Calculated properties

Zr₂Nb (P4/nmm) was studied in r²SCAN, where its near-Fermi-level density of states (DOS, window half-width ≈ 0.4 eV) equals 1.371 states/eV per atom.
A two-dimensional (2D) nanosheet of Te₂Se (R3m) (number of layers: 2) was studied in HSE06+D3(BJ), where its calculated energy band gap equals 0.67 eV.
The neutral In vacancy (V_In) (site 2 of 2) in InGaAlSb₃ (P3m1) (periodic cell with 36 atoms) was studied in HSE, where its calculated electronic gap between occupied and empty levels equals 0.000 eV.
Within HSE, the ZrNH(110) surface (F4̄3m) (slab thickness = 3.5 Å) is found to have a vertical distance between the film's topmost and bottommost nuclei of 2.142 Å and a shortest interatomic distance d_min of 1.985 Å.